Compound & Functional & Remark & Adsorption energy from the free atom (negative if bound) [eV] \\
\hline
single Cu adatom on 0.25 ML I/Cu(100) & PBEsol & the same calculation in r2SCAN+rVV10 missed its lab check on metal adatoms; the added element's arrangement is assumed & -3.378 \\